## monoclinic Pu2ONBr (C2/m)
r²SCAN shifted to the HSE06 gap results
refractive index at 589 nm (at 56° from a): 3.03
refractive index at 589 nm (along b): 3.35
refractive index at 589 nm (at 22° from c): 3.78